- monoclinic Sb4Se3Te3 (space group C2/m, no. 12), atomically thin sheet, 1 ML: PBE+D3(BJ) electron affinity χ 4.47 eV
- α-tin monoxide, atomically thin sheet, 2 layers thick: PBEsol+D3(BJ) electron affinity χ 3.59 eV; vs measured: SnO (P4/nmm): electron affinity = 3.8 eV (printed film about 4 nm thick, UPS)
- MoSeTe (space group P63mc), sheet, 2 layers: HSE (remark: doubtful) electron affinity χ 3.33 eV
- W2MoS3Se3, atomically thin sheet: GGA-PBE theoretical largest gap near EF 1.611 eV, theoretical gap between the highest occupied and lowest unoccupied levels 1.611 eV
- zinc-blende aluminum phosphide, (110) face, film 7.7 angstroms in thickness: DFT-LDA ionization energy 5.92 eV
- TiMoS4 (space group Cm): optB88-vdW density of states within about 0.4 eV of the Fermi energy 0.303 states/eV per atom
- rhombohedral AlNbN2 (space group R-3m, no. 166), (11-20) face, film 4.3 angstroms in thickness: DFT-LDA workfunction 4.15 eV
- CsKAgInCl6 (space group F-43m): DFT-LDA (remark: doubtful: the cell and its end members may not have kept one structure) E_mix (ref. Cs2AgInCl6 and K2AgInCl6, both Fm-3m) 0.833 meV/atom
- monoclinic Hf3ZrN4 (space group Cm, no. 8), neutral carbon at an interstitial site (C_i), 40-atom simulation cell, with respect to the elemental phases: DFT-LDA (remark: doubtful: it includes the strain energy of another functional's geometry) E_f 3.69 eV
- aluminum, (111) face, film 20.9 angstroms in thickness: MS2 E_surf 0.95 J m-2; vs measured: Al (Fm-3m): mean surface energy = 0.98 J/m² (solid-vapor surface)
- B2 HfRu (space group Pm-3m, no. 221), (110) face, film 13.6 angstroms in thickness: GGA-PBEsol average nearest-neighbor distance ⟨dNN⟩ 2.719 Å, film thickness (nucleus to nucleus) 11.36 Å, minimum distance between any two atoms 2.619 Å
- tetragonal Ge2SiN4 (space group I-42d, no. 122), neutral silicon-on-germanium antisite (Si_Ge), 28-atom simulation cell, with respect to the elemental phases: PET-OMat-S (machine-learned potential) E_f -2.30 eV
- Li3As (space group P6/mmm), neutral As vacancy, 32-atom cell: GGA-PBE (remark: doubtful: the moment doesn't fit the electron count, so bands are partly filled on this k-mesh) theoretical largest gap near EF 0.667 eV, theoretical gap between the highest occupied and lowest unoccupied levels 0.000 eV
- trigonal CdHgZnTe3 (space group P3m1, no. 156): GGA-PBEsol C44 14.46 GPa, isotropic Poisson ratio (VRH) 0.336, longitudinal wave speed cL in a polycrystal 3.166 km s⁻¹, transverse acoustic velocity vT in polycrystalline form 1.573 km s⁻¹, Debye temperature ΘD from the average sound velocity 165.5 K
- zinc telluride, (110) face, film 6.5 angstroms in thickness: PET-MAD-S 1.6 (machine-learned potential) E_surf 0.38 J m-2; vs measured: surface energy = 0.56 J/m² ((110) face, fracture energy, fracture experiments)
- orthorhombic PbSn3O4 (space group Pmm2, no. 25), atomically thin sheet, 1 ML: HSE06@PBE theoretical direct gap Eg,dir 3.592 eV
- Hf3Ti2N5 (space group C2/m): PET-MAD-S 1.6 (machine-learned potential) volume per atom 10.9 Å³/atom
- hexagonal NaSnN (space group P63mc, no. 186), (11-20) face, film 5.0 angstroms in thickness: r²SCAN ionization energy 3.02 eV
- MnCoNi2 (space group Pmmm), (110) surface, 5.9 Å film: DFT-LDA (remark: not the ground state) workfunction 5.32 eV
- trigonal Mg2Cd4S5Se (space group P3m1, no. 156), gold substituting for magnesium (Au_Mg) (next to 1 S and 3 Se), 1 in every 6 substituted: HSE (remark: doubtful) total spin moment ms of the cell 0.000 μ_B, largest local spin magnetic moment μ_spin 0.000 μ_B
- Ag2PdSn (space group Pmmn), (100) surface, 4.6 Å film: GGA-PBE density of states within about 0.2 eV of the Fermi energy 0.540 states/eV per atom
- monoclinic PbSiSn2 (space group Cm, no. 8): GGA-PBEsol average bond length from Si to its 4 closest atoms 2.652 Å, average bond length from Pb to its 4 closest atoms 2.820 Å
- Nb2AsP (space group Imm2), neutral Nb vacancy (next to 2 As and 4 P), under -0.75% of biaxial strain in the (001) plane ({001} on the underlying tetragonal axes), 36-atom cell, from the pure elements: rev-vdW-DF2 (remark: doubtful: it includes the strain energy of another functional's geometry) E_f 3.88 eV
- rhombohedral InAlPSb (space group R3m, no. 160): GGA-PBE theoretical gap between the highest occupied and lowest unoccupied levels 0.073 eV